* Sc3ZrGa12 [P4/mmm], V_Ga^{0} defect (site 2 of 5), 32-atom supercell: r2SCAN+rVV10 (remark: doubtful) density of states within about 0.4 eV of the Fermi level 0.321 states/eV per atom
* La6Ge2Te3S [P-1], neutral La vacancy (next to 3 Ge and 3 Te), 36-atom cell: r²SCAN density of states within about 0.4 eV of the Fermi level 0.323 states/eV per atom
* Mo3VS6Se2 [P-6m2], Cl_S defect (site 2 of 3), substituted fraction x = 1/18: HSE density of states within about 0.4 eV of the Fermi level 0.164 states/eV per atom, spin polarisation near the Fermi level -33.86 %, net spin moment of the cell 2.01 μB, largest spin moment on one atom 1.251 μB
* L12 NbRu3, Sc_Nb defect, substituted fraction x = 1/8: r2SCAN+rVV10 density of states within about 0.4 eV of the Fermi level 1.096 states/eV per atom